Computed values

We ran rev-vdW-DF2 on CF2 adsorbed on bare Mo(110) (coverage 0.89 per nm², intact) (remark: the same calculation in r2SCAN+rVV10 missed its lab check; at best metastable, as a reacted form is lower in r2SCAN+rVV10) and found that its E_ads (negative for stable adsorption) is -2.48 eV. We ran PBEsol on a 4-atom Pd cluster on bare TiN(111), ending in Ti (unreacted with the surface) (remark: the same calculation in r2SCAN+rVV10 missed its lab check; includes a change of the slab's own moment; a larger cell may hold a lower, longer shape; the slab's magnetism may be an artefact) and found that its energy of the heaped or upright form less the flat-lying form is 2.42 eV. We ran transition-state theory on r²SCAN+rVV10 (no better than guessing on published processes) on the initial uptake of tetrakis(dimethylamido)hafnium after the inhibitor methanesulfonic acid (100 Pa; a full layer wherever it stays) on clean Cu(111) surface versus an a-SiO2 surface with 4.1 OH groups per nm² (partial pressure of the precursor: 10 Pa) (remark: this method missed its lab check on sticking probabilities; first steps on ideal surfaces, not a film's selectivity; one patch of a glass that a learned potential made; the limits are for a further step that takes 1 s or no time; the slab has a lower form; this approach missed its lab check on selectivity; uptake on Cu(111) is rough; uptake on SiO2 is rough) and found that its lower bound on log10 of the ratio of uptake rates, Cu(111) to SiO2, at 150 °C is -7.4, its lower bound on log10 of the ratio of uptake rates, Cu(111) to SiO2, at 250 °C is -6.0, its upper bound of log_10(r_Cu(111)/r_SiO2), r = uptake rate, at 150 °C is 10.4 and its upper bound of log_10(r_Cu(111)/r_SiO2), r = uptake rate, at 250 °C is 8.4. When gaseous NbH2⁺ (rearranged, cation of: niobium dihydride) is calculated with ωB97M-V//ωB97X-D3(BJ), the lowest-energy spin multiplicity is 5. When an O atom (bonded to 2 Si at 1.65 to 1.66 Å with an angle of 139°; 2.6 Å from the defect's centre; 2.9 Å into the amorphous SiO2 from the Si0.75Ge0.25/SiO2 interface at the channel's upper face) at an O vacancy (charge 0; 2.2 Å into the amorphous SiO2 from the Si0.75Ge0.25/SiO2 interface at the channel's upper face) in a stack of HfO2/SiO2 on strained Si0.75Ge0.25(001) with the in-plane lattice constant of Si is calculated with PBEsol ΔSCF on HSE06 geometries (remark: atoms' shifts narrowly missed their lab check; one small model of the interface; the alloy is an ordered stand-in), the O 1s XPS peak shift on the binding-energy scale, measured from the mean position inside the defect-free amorphous SiO2 covering the top of the channel is -0.37 eV, the initial-state part of the O 1s shift (relative to the mean line inside the amorphous SiO2 on the channel's upper face without the defect) is -0.13 eV and the final-state (screening) part of the O 1s shift (relative to the mean line inside the amorphous SiO2 on the channel's upper face without the defect) is -0.24 eV. We ran PBEsol on HSE06 geometries on a complex of phosphorus replacing silicon and oxygen replacing nitrogen in beta-silicon nitride (charge +1, spin 1/2, on the N site with 3 Si at a mean 1.73 Å, about Cs symmetry, nucleus: Si with 4 N at 1.72 to 1.78 Å, 3.07 Å from the atom with the most spin, mean of 2 alike) (remark: this charge is never the stable one) and found that its spin density integrated over the atom's Voronoi cell is 0.009 electrons. When heavily magnesium-doped InP (F-43m, 1.2×10²¹ dopant atoms/cm³ on 6.25% of the indium sites) (ordered doping with neutral centers, lattice parameters constrained to undoped r2SCAN+rVV10 values, excluding spin-orbit coupling) is calculated with TASK on r²SCAN geometries (remark: not checked against measurements), the hole Fermi energy Ev − EF of the undoped host at equal hole density in the rigid-band approximation is 0.286 eV and the DOS at the Fermi level in the rigid-band approximation (undoped host, same hole density) is 6.8e+21 per eV per cm³. When substitutional nitrogen (N_O) near the interface in an amorphous Al2O3-on-InGaZnO4 stack, both layers amorphous (d_int = 6.5 Å (in a-InGaZnO4, from interface #1)) is calculated with TASK (remark: one site in one model; a metastable level in HSE06; the glass itself may hold the carrier; includes a wider rearrangement of the stack; its depth differs with its charge; the same calculation in HSE06 missed its lab check), the (+2/+1) charge transition level above the a-InGaZnO4 VBM is 1.50 eV and the (+1/0) charge transition level above the a-InGaZnO4 VBM is 1.95 eV. When gold replacing molybdenum in 2H-molybdenum disulfide in P63/mmc, #194 is calculated with HSE06, the ZPL of the conduction-band-to-defect transition (initial charge state 0) is 0.74 eV, the Franck–Condon shift for electron capture at charge 0 is 0.08 eV, the ⟨ħω⟩ (e⁻ capture, initial q = 0) is 29 meV, the Huang–Rhys factor (lower bound) for electron capture in the 0 charge state is 2.9, the classical barrier height Eb for radiationless electron capture at defect charge 0 is 1.27 eV and the Eem (radiative e⁻ capture, initial charge 0) is 0.65 eV. We ran PBEsol on LuNiGe in Pnma, #62 (r2SCAN-optimized geometry with lattice parameters b < a < c) and found that its areal ballistic conductance for transport normal to the (111) plane is 0.526 ×10¹⁵ S/m². We ran B2GP-PLYP-D3(BJ)//ωB97X-D3(BJ) on the gas-phase dissociative electron attachment e⁻ + AlH(nPr) → AlH + nPr⁻ (remark: not checked against measurements) and found that its thermochemical onset at 0 K is 1.89 eV. When the reaction [C6H6N]* + Hf(NMe2)4 → NMe2* + [C6H6N]Hf(NMe2)3 (Hf(NMe2)4 = tetrakis(dimethylamido)hafnium) at a full inhibitor layer of aniline (bound by aniline + OH* → C6H6N* + H2O; 4.2 per nm²) on Cu2O(100) with 5.6 bridging OH per nm² (a model of copper's native oxide) (1.43 nm² cell) is calculated with r²SCAN+rVV10 (remark: not checked against measurements; a surface atom is drawn up, over an unknown barrier; an inhibitor lifts off the surface, over an unknown barrier; from a constrained structure, not a true saddle), the transition-state energy relative to the separated reactants is 3.05 eV and the Ea from the adsorbed state is 3.79 eV. When an In atom (bonded to 6 O; 3.89 Å from the defect) at an O vacancy holding two H (charge 0; as two H on metals; the missing O was bonded to 1 In and 2 Ga; nearest metals Ga at 2.0 Å, Ga at 2.0 Å, In at 2.4 Å, Zn at 2.9 Å and Zn at 3.0 Å) in non-crystalline InGaZnO4 is calculated with HSE06 on r²SCAN geometries (remark: such values missed their lab check, which had only other elements; a learned potential made the glass), the C_Q(¹¹⁵In) is -151 MHz. We ran DD-r²SCAN on palladium replacing hafnium in monoclinic hafnium oxide (M_tot = 1 μ_B at q = -3, M_tot = 0 μ_B at q = -4) (remark: it has rearranged away from the named sites) and found that its total mass-weighted distortion ΔQ (-3/-4) is 12.91 amu^½ Å and its largest single-atom relaxation between charge states -3 and -4 is 1.10 Å. When the reaction HfCp(NMe2)3 → Hf(C5H5)(NMe2)2* + NMe2* (HfCp(NMe2)3 = (cyclopentadienyl)tris(dimethylamido)hafnium) at a full inhibitor layer of acetic acid (bound by AcOH → C2H3O2* + ½ H2; 7.6 per nm²) on bare Ru(0001) (1.57 nm² cell, gas at 10 Pa) is calculated with transition-state theory on optB88-vdW//r²SCAN+rVV10 (remark: not checked against measurements; a structure isn't fully relaxed; a surface atom is drawn up, over an unknown barrier; from a constrained structure, not a true saddle; with estimated vibrations), the log10 of the first-order rate constant for reaction of the adsorbed species, in s⁻¹, at 250 °C is -57.9. When the reaction Si-O + HCl → Si-Cl + H-O of one molecule with one Si-O bond in amorphous organosilicate dielectric (SiCOH) averaging 0.33 methyl groups per silicon atom (simulated as Si30C10O55H30) (product state for one 1.62 Å Si–O bond chosen for a low-energy transition state, attacked Si bonded to 4 O, leaving O bonded to 2 Si with a bond angle of 122°) is calculated with r²SCAN+rVV10 (remark: the glass is a bond-switching model), the Si(attacked)–O(leaving) distance is 2.46 Å, the Si–Cl distance (attacked atom to the molecule's Cl) is 2.06 Å, the distance d(Cl–H) between the molecule's Cl and the H being transferred is 2.43 Å and the distance between the leaving-group oxygen and the transferring hydrogen is 0.96 Å.